Simulation summary

| crystal | symmetry | case | functional | remark | lowest optical phonon frequency at Γ (imaginary shown as negative) [cm-1] |
|---|---|---|---|---|---|
| NbWAsP3 | Cm | - | GGA-PBEsol | - | 140.3 |
| Ba2CaTi3O9 | Amm2 | - | rigid-ion Morse (force field) | doubtful | 82.23 |
| D022 titanium trialuminide | - | -2.4% [110] uniaxial strain | EAM (force field) | doubtful: it relaxed to a cell whose proportions differ from the given one's by over 8% | 156.5 |
| Ca2PbH6 | P-3m1 | - | GGA-PBE | - | 52.87 |